At the SevenNet-l3i5 (machine-learned potential) level, Cs$_{2}$ZnCl$_{3}$F$_{2}$ in Amm2 (remark: doubtful: the cell and its end members may not have kept one structure) shows an energy of mixing from Cs2ZnF5 and Cs2ZnCl5 in the P4/mmm structure of -18.49 meV/atom.